{"compound": "rock-salt OZn", "space_group": "Fm3̄m", "system": "biaxially strained by -2% in the (111) plane", "method": "LDA", "E_strain [meV/atom]": 8.398, "average in-plane stress (σ_xx + σ_yy)/2 (tensile > 0) [GPa]": -7.119}
{"compound": "RhCo", "space_group": "P-6m2", "system": "+1.5% biaxial strain in the (11-20) plane, other dimensions held", "method": "MACE-MPA-0 (machine-learned potential)", "E_strain [meV/atom]": 9.080, "average in-plane stress (σ_xx + σ_yy)/2 (tensile > 0) [GPa]": 7.238}